Calculated properties

the reaction CH3CH2I* → C2H5* + I* on Ru(0001) precovered with 1.9 (MeCp) per nm² (1.59 nm² cell) was studied in RPBE//rev-vdW-DF2 (remark: not checked against measurements), where its surface reaction energy ΔE, each adsorbate in its own cell equals -1.26 eV.
cyclo[CH(SiI)CHCHCHCH]* dissociation to (Cp)* and SiI* over Si-terminated C49 TiSi₂(021) (indexed with a < c < b) was studied in r2SCAN+rVV10//rev-vdW-DF2 (remark: not checked against measurements), where its surface reaction energy ΔE, each adsorbate in its own cell equals 0.06 eV.
Within G0W0@ωB97X-D3(BJ)//ωB97X-D3(BJ), gaseous AlMe2(Me-amd) (name: (N,N'-dimethylacetamidinato)dimethylaluminium) (remark: not checked against measurements) is found to have a binding energy of occupied level 2, counted from the highest, with levels of like energy grouped of 9.2 eV, a binding energy of occupied level 3, counted from the highest, with levels of like energy grouped of 10.0 eV, a binding energy of occupied level 4, counted from the highest, with levels of like energy grouped of 11.6 eV, a binding energy of occupied level 5, counted from the highest, with levels of like energy grouped of 12.1 eV, a binding energy of occupied level 6, counted from the highest, with levels of like energy grouped of 12.5 eV and a binding energy of occupied level 7, counted from the highest, with levels of like energy grouped of 13.0 eV.
Within PBEsol ΔSCF on HSE06 geometries, a C atom (bonded to 1 O at 1.47 Å and 3 Si at 1.93 to 1.98 Å; 2.5 Å from the defect's centre; 0.6 Å into the 4H-SiC from the interface at the C face (000-1) of 4H-SiC) at interstitial H (charge +1; 2.3 Å into the 4H-SiC from the interface at the C face (000-1) of 4H-SiC) in a stack of nitrided SiO₂/4H-SiC (polar faces) (remark: atoms' shifts narrowly missed their lab check; one small model of the interface; not converged with the cell's size) is found to have a ΔEB(C 1s) relative to the mean EB inside the 4H-SiC without the defect of 2.79 eV and an initial-state part of ΔEB(C 1s) w.r.t. the mean EB of interior sites in 4H-SiC with the defect absent of 2.61 eV.
Within DFT-r2SCAN, an O atom (bonded to 1 In and 3 Zn; to 2 In and 2 Zn without the defect; 2.40 Å from the defect) at an O vacancy holding one H (charge +1; as H on metal; the missing O was bonded to 2 In and 2 Zn; nearest metals Zn at 1.9 Å, In at 2.1 Å, In at 2.2 Å, Zn at 2.3 Å and Zn at 3.0 Å) in amorphous In-Zn oxide (In:Zn = 1:1) (remark: such values missed their lab check; a learned potential made the glass) is found to have a C_Q(¹⁷O) of -2.59 MHz and an electric field gradient asymmetry parameter of 0.12.
Within DFT-r2SCAN, vacancy-mediated migration of rhodium in cubic CoSi₂ (space group No. 225) (begun from Rh on an Si site and an Si vacancy, lowest pair configuration with Rh relocated to an Co site) is found to have a QTAIM (Bader) net atomic charge of Rh at the saddle point of -1.33 e, a m_Rh at the TS of 0 μB, a relaxation volume at the saddle point of -6.0 Å³, a d_min(Rh-Si) at the TS of 2.31 Å and a d_min(Rh-Co) at the TS of 2.57 Å.
Within DFT-HSE06, C on O's site next to Ca on Zr's site in monoclinic ZrO2 (space group P21/c) (charge -1, spin 1/2, on the O site with 3 Zr at a mean 2.09 Å, about C1 symmetry) is found to have a spin population summed over all C atoms of 0.70 electrons, a spin population summed over all Ca atoms of 0.00 electrons, a spin population summed over all O atoms of 0.22 electrons and a spin population summed over all Zr atoms of 0.09 electrons.
gaseous Cr(PF3) (name: (trifluorophosphine)chromium) was studied in binary-encounter-Bethe (BEB) theory on G0W0 levels//ωB97X-D3(BJ) (remark: not checked against measurements), where its total electron-impact ionization cross section at 8 eV equals 0.571 Å², its total electron-impact ionization cross section at 10 eV equals 1.50 Å², its total electron-impact ionization cross section at 12 eV equals 2.29 Å², its total electron-impact ionization cross section at 15 eV equals 3.32 Å², its total electron-impact ionization cross section at 20 eV equals 4.89 Å² and its total electron-impact ionization cross section at 30 eV equals 7.66 Å².